## ordered In0.75Al0.25Sb (No. 7)
DFT-PBEsol results
volume: 33.2 Å³/atom

## Sr2Fe3O3S2 (No. 55)
PET-OMat-S (machine-learned potential) results
remark: doubtful: it relaxed to a cell whose proportions differ from the given one's by over 8%
shear modulus (Hill average): 39.24 GPa
Young's modulus (Hill average): 101.0 GPa
Poisson's ratio (Hill average): 0.286
longitudinal speed of sound in a polycrystal: 5.260 km/s
transverse speed of sound in a polycrystal: 2.878 km/s
elastic Debye temperature: 379.6 K

## WNi2Ga (No. 123)
DFT-PBEsol results
volume: 12.4 Å³/atom

## Ba2ZnS3 (No. 62), +1.6% biaxial strain in the (001) plane
DFT (r2SCAN) results
electron effective mass: 0.59 m_e